Computed values

formula, space group, theory, remark, formation energy [eV per atom]
Zr3MoCo2Cu2, P4mm, SevenNet-l3i5 (machine-learned potential), doubtful: it relaxed to a cell whose proportions differ from the given one's by over 8%, -0.08
Sr2VS4, I4/mmm, r²SCAN, -, -1.74
TiAl₂N₃, "Cmmm, orthorhombic", WC, doubtful: it includes the strain energy of another functional's geometry, -1.64
HgPb2ZnSeTe3, Pmm2, LDA, -, -0.14
PtSn₂TiSe₈, "P2/m, monoclinic", r²SCAN+D3(BJ), -, -0.61
Nb₂Ti₂CN, "P3m1, trigonal", GGA-PBEsol, -, -0.91
Au2SbSe, R-3m, MS-B86bl, doubtful: it includes the strain energy of another functional's geometry, -0.01
In₆AuNiPd₄, "I4/mmm, tetragonal", AM05, doubtful: it includes the strain energy of another functional's geometry, -0.38
LiNa2VSe4, I-42m, r²SCAN, -, -1.03
InCu₂AgAu₂, "P3m1, trigonal", GGA-PBEsol, -, -0.02
Li₂BeSiTe₄, "I4̄2m, tetragonal", mBEEF, -, -0.57
ReTe2, Pa-3, GGA-PBEsol, doubtful: it includes the strain energy of another functional's geometry, 0.22